[RuO<sub>2</sub>(C<sub>6</sub>H<sub>6</sub>O<sub>7</sub>)(H<sub>2</sub>O)] (solvent: water), trigonal bipyramidal, triplet, ligand bound by 1 alcohol O and 1 carboxyl O, protonated at carboxyl O ×2; ligand, in any protonation state: citrate
functional: B3LYP-D4/C-PCM with no outer waters
Ru–O bond length to the ligand's alcohol group: 1.866 Å
distance from the Ru center to the coordinated carboxyl oxygen: 1.991 Å
Ru–O(oxo) bond distance: 1.711 Å
Ru–O(H2O) bond length: 2.123 Å